UBa2RbSe5 in Immm, No. 71 / r2SCAN+rVV10 / conduction-band effective mass 5.80 m_e
Mo2FeKO8 in C2/c, No. 15 / r2SCAN+U / elastic modulus c11 89.2 GPa / elastic modulus c12 26.5 GPa / elastic modulus c13 16.3 GPa / elastic modulus c22 56.5 GPa / elastic modulus c23 30.4 GPa / elastic modulus c33 24.1 GPa